* amorphous In-Ga-Zn oxide (In:Ga:Zn = 3:1:1), In atom (bonded to 6 O at 2.09 to 2.49 Å), defect-free, quenched sample 5: r²SCAN with semicore states (remark: such values missed their lab check, which had only other elements; a learned potential made the glass) quadrupole coupling C_Q of ¹¹⁵In 264 MHz